Calculated properties

rev-vdW-DF2 run on NbW3S7Se [P3m1, trigonal], Br(Se) center, on 1 of 4 sublattice sites finished: near-Fermi-level density of states (DOS, window half-width ≈ 0.4 eV) = 0.170 states/eV per atom